First-principles data

Task: estimate the PET-OMat-S (machine-learned potential) result for MoRh2Zn in P4/mmm.
Answer: formation energy from the elements -0.32 eV atom⁻¹

Q: What does r2SCAN+SOC give for SrZnPdGe2 in I-4m2 (constrained to the SrMgPdGe2 lattice)?
A: The density of electronic states g(E) within roughly 0.2 eV on either side of the Fermi level is 0.361 states/eV per atom.

Task: estimate the DFT (PBEsol) result for SrLaAgSe3 in Cmcm.
Answer: effective mass of electrons 1.07 m0

Task: estimate the PET-OMat-S (machine-learned potential) result for Pb3Ge2Si in P3m1.
Answer: isotropic shear modulus μ (Hill approximation) 23.89 GPa, modulus of elasticity (Hill average) 59.90 GPa, elastic modulus C11 76.36 GPa, elastic modulus C12 24.87 GPa, elastic modulus C13 20.52 GPa and elastic modulus C33 79.79 GPa